First-principles data

Q: What does r²SCAN give for AlGa₃N₂AsSb (Pmm2) (remark: doubtful: the cell and its end members may not have kept one structure)?
A: The energy of mixing from Al4N2AsSb and Ga4N2AsSb in the Pmm2 structure is 28.73 meV/atom.